Computed values

We ran HSE06 on an H at an O vacancy site in amorphous In Ga oxide with In and Ga in the atomic ratio 1:1 (chemical potentials from (1/2)O2 and (1/2)H2, EF at the CB edge, mean value for 3 sites with 2 In/1 Ga coordination) (remark: a learned potential made the glass; not checked against measurements) and found that its formation energy at charge +1 is 3.33 eV.
We ran rev-vdW-DF2 on PO* on Si-terminated NiSi2(111) (remark: this method missed its lab check) and found that its formation energy w.r.t. H2O(g) + PH3(g) + H2(g) is -1.09 eV.
When F on O's site in amorphous InGaZnO4 of low density (5.24 g/cm³) (at an O site originally bonded to Ga at 1.83 Å, Zn at 1.98 Å, In at 2.05 Å, Fermi level at the conduction band minimum, against ½F2 and ½O2) is calculated with HSE06 (remark: a learned potential made the glass; not checked against measurements; one site in one model; includes a lasting rearrangement of the glass), the formation energy at charge -1 is -0.34 eV.
When Si-terminated Mo5Si3(110) slab with adsorbed cyclo[CH2CH2CHCHCH] is calculated with RPBE//rev-vdW-DF2 (remark: the same calculation in rev-vdW-DF2 missed its lab check), the formation energy relative to CH4(g) and H2(g) is 5.77 eV.
We ran r2SCAN+rVV10//rev-vdW-DF2 on CH3CHCHC/Ru(10-11) (remark: the same calculation in rev-vdW-DF2 missed its lab check) and found that its formation energy relative to CH4(g) and H2(g) is 2.54 eV.
When Mo(OH)Cl4 adsorbed on Mo/Si-terminated tetragonal MoSi2(110) is calculated with r2SCAN+rVV10//rev-vdW-DF2 (remark: the same calculation in rev-vdW-DF2 missed its lab check), the formation energy taking Mo(s), HCl(g), H2O(g) and H2(g) as the reference states is -6.39 eV.
We ran r2SCAN on interstitial Cl in amorphous In-Ga-Zn oxide (In:Ga:Zn = 4:1:1) (at a site where it rests at charge -1 as a chloride ion, with Cl bonded to Zn at 2.43 Å, In at 2.49 Å, In at 2.70 Å, In at 2.97 Å, Fermi level at the conduction band minimum, against ½Cl2) (remark: a learned potential made the glass; not checked against measurements; one site in one model) and found that its formation energy at charge -1 is -0.24 eV.
We ran optB88-vdW//rev-vdW-DF2 on CH3C(CH2)NCHC* on Si-terminated CoSi2(111) (remark: the same calculation in rev-vdW-DF2 missed its lab check) and found that its formation energy w.r.t. CH4(g) + NH3(g) + H2(g) is 5.85 eV.
When the Cl_O defect in a-In-Zn-O (In/Zn = 1/3) (O site with Zn–O = 2.02 Å and In–O = 2.11, 2.11, 2.45 Å before defect formation, EF = E_CBM, chemical potentials from ½Cl2 and ½O2) is calculated with HISS (remark: a learned potential made the glass; not checked against measurements; one site in one model), the formation energy at charge +1 is 2.32 eV.
When atomic O adsorbed on Al-terminated θ-CuAl2(001) is calculated with rev-vdW-DF2 (remark: this method missed its lab check), the formation energy relative to H2O(g) and H2(g) is -2.11 eV.
When C2/Mo(110) is calculated with optB88-vdW//rev-vdW-DF2 (remark: the same calculation in rev-vdW-DF2 missed its lab check), the formation energy relative to CH4(g) and H2(g) is 1.64 eV.
We ran r2SCAN on V_Si near the interface of Si0.75Ge0.25 grown pseudomorphically on Si(001) (2.1 Å into the Si0.75Ge0.25 from interface 1, at a site bonded to 4 Si, Fermi level at the VBM of Si0.75Ge0.25, against Si) (remark: one site in one model; not checked against measurements) and found that its formation energy of the defect with charge q = -1 is 4.11 eV and its formation energy of the defect with charge q = -2 is 4.51 eV.
When a neutral Zr vacancy in zirconium (Zr) (P63/mmc) is calculated with PBEsol on r2SCAN geometries (remark: not checked against measurements), the formation energy E_f is 2.18 eV.
We ran DD-PBE0 on interstitial O in amorphous In2O3 (mean over sites, Fermi level at the conduction band minimum, against ½O2) (remark: a learned potential made the glass; not checked against measurements, and a related check on crystals missed) and found that its formation energy at charge 0 is 0.84 eV and its formation energy at charge -2 is -0.59 eV.
When the cyclo-C(CF3)CHC(CF3)OSiHO adsorption structure on Ir(211) is calculated with RPBE//rev-vdW-DF2 (remark: the same calculation in rev-vdW-DF2 missed its lab check), the ΔE_form against gas-phase HF, CH4, H2O, SiH4 and H2 is 8.55 eV.
We ran HSE06 on an O vacancy occupied by a single H atom in amorphous In-Ga-Zn-O (In:Ga:Zn = 1:1:4) (mean over sites, EF = E_CBM, vs. ½O2 and ½H2) (remark: a learned potential made the glass; not checked against measurements) and found that its formation energy at charge +1 is 3.16 eV.